DFT results

- Sc17SnB36 (R-3m): r²SCAN theoretical density 3.88 g/cc, formation energy ΔE$_{cp}$ relative to the most competing phases 37 meV atom⁻¹, cohesion energy 6.27 eV/atom, density of states at the Fermi energy 0.26 per eV per atom